r2SCAN meta-GGA predicts that Hf2W3Ru (No. 166) has a bulk modulus B_0 of 235 GPa.